Simulation summary

Compound, Symmetry, Case, Method, Remark, Result
PdNiGeSi, "Pmc2₁, #26", -, LDA, -, mean density of states in a window of roughly ±0.2 eV centred on E_F 0.246 states/eV per atom
ordered Ge₀.₈₇₅Sn₀.₁₂₅, "P3m1, #156", "Sb(Ge) (site 6 of 7), 1/28 substitution", r²SCAN, -, theoretical occupied-unoccupied gap 0.000 eV
TiSi₂, -, "(001)-cut slab, thickness ≈ 7 Å", PBE, -, work function φ 4.43 eV
(0 1 0) AuCu₃Sn₄ surface, "C2/m, #12", film 6.3 angstroms in thickness, RPBE, doubtful: it includes the strain energy of another functional's geometry, γ_surf 0.77 J/m2